[a collision-limit estimate on PBE0-D3(BJ)] gas-phase reaction HfPhCl3 → HfCl3 + Ph (remark: not checked against measurements): log10 of an upper bound on the high-pressure rate constant in s⁻¹ at 200 °C = -20.6, log10 of an upper bound on the high-pressure rate constant in s⁻¹ at 300 °C = -13.8, log10 of an upper bound on the high-pressure rate constant in s⁻¹ at 400 °C = -9.0